Task: estimate the PBE0@PBE result for Ba2SnPbO6 in I4/m (remark: doubtful: differences from other cells or methods may come from unequal k-meshes, smearings or other settings).
Answer: calculated minimum direct band gap 1.627 eV

Q: What does PET-MAD-S 1.6 (machine-learned potential) give for Pb2MoWO8 in I-4?
A: The v_t (polycrystal) is 1.739 km/s and the elastic Debye temperature θ_D is 236.6 K.